Simulation summary

Ca2 Lu1 P3 Pt7 (I-4m2) was studied in DFT (r2SCAN), where its formation energy per atom equals -1.16 eV per atom.